Calculated properties

formula & symmetry & functional & result & experimental value \\
\hline
Al1 Ni6 W1 & #123 & r2SCAN & density 10.35 g/cm3; energy relative to the most stable decomposition products 17 meV atom⁻¹; cohesive energy 5.16 eV per atom; DOS at the Fermi level 0.78 per eV per atom & - \\
NaVWCl6 & P-31c & r²SCAN+U+rVV10 & max. atomic moment 2.41 μB; saturation magnetic polarisation Js 0.00 T & - \\
Ce3Y4O12 & P1 & r2SCAN & atomic volume 14.4 Å³/atom & - \\
Ba2 Ir1 Ni1 O6 & #225 & r²SCAN+U & magnetic moment 0.00 Bohr magnetons per atom & - \\
Cr2VWO8 & Imm2 & r²SCAN+U & atomic volume 10.3 Å³/atom & - \\
cubic BAs & - & HSE06 & E_f -0.11 eV per atom & - \\
Cl1 F3 O1 & #8 & derived from diffusion Monte Carlo on cohesion (with LDA's fixed nodes, against r²SCAN+rVV10) & decrease in E_coh on going to DMC 0.38 eV per atom & - \\
2H-MoSe2 & - & HSE06 & calculated direct band gap 1.78 eV & smallest direct gap 1.55 eV (single crystal, 300 K, A exciton transition energy, exciton binding not added, piezoreflectance) \\
Lu4 Pb1 Rb1 Te4 & #166 & r2SCAN & atomic volume 31.4 Å³/atom & - \\
Ba3 F1 In1 O4 & #215 & r2SCAN & atomic volume 20.4 Å³/atom & - \\
Ag2In2GeSe6 & Cc & r²SCAN+rVV10 & E_f -0.45 eV per atom & - \\
Ni2AlSi3 & Pn-3m & r2SCAN & magnetic moment 0.00 Bohr magnetons per atom & - \\